Computed values

RbScTe2 [P63/mmc], (11-20) surface, 6.4 Å film; hybrid DFT (HSE06); ionization potential: 4.44 eV
PdIn6 [P4/mmm]; DFT (r2SCAN); lattice constant a: 4.533 Å; lattice constant c: 8.365 Å
Ba3Ag5, film with its surfaces parallel to the (110) planes, thickness: approx. 9 Å; DFT-PBEsol; lattice constant a: 6.284 Å; lattice constant b: 16.34 Å; mean distance to the nearest neighbour: 2.939 Å; height between the outermost atoms: 7.879 Å
La3Y3PSb5 [P1]; DFT (r2SCAN); mean distance from Y to its 6 nearest neighbours: 3.113 Å